Simulation summary

Formula & Symmetry & System & Functional & Result \\
\hline
CaHfN2(11-20) surface & R-3m & 11.4 Å thick & SCAN+rVV10 & conduction band minimum below the vacuum level 2.30 eV \\
MnRu3In4Sn4 & P4 & - & GGA-PBEsol & density 9.084 g/cm³; mean NN distance 2.729 Å; cell parameter a 6.436 Å; c-axis length 5.702 Å; average distance between Ru and its 10 nearest neighbours 2.777 Å; average distance between Mn and its 10 nearest neighbours 2.796 Å \\
BaMg3 & Fm-3m & - & r²SCAN & density of states within about 0.2 eV of the Fermi energy 0.779 states/eV per atom \\
AuAl & Pnma & (100) surface, 9.3 Å film & r²SCAN & work function Φ 4.26 eV \\
Y8CP3Se3 & R-3m & Lu substitutional on Y (6-fold site), 1/16 substitution & optB88-vdW & density of states within about 0.4 eV of the Fermi energy 0.484 states/eV per atom \\
CaLaAsSe & R3m & (11-20) surface, 8.6 Å film & optB88-vdW & conduction band minimum below the vacuum level 3.10 eV \\
IrIn3 & Cmcm & Hg substitutional on In (3-fold site), 1/18 substitution & r²SCAN+SOC & density of states within about 0.4 eV of the Fermi energy 0.374 states/eV per atom \\
In2BiSbTe4 & P2/m & P substitutional on Te (next to 2 Bi, 3 In and 1 Sb), 1/16 substitution & HSE06 & theoretical occupied-unoccupied gap 0.000 eV \\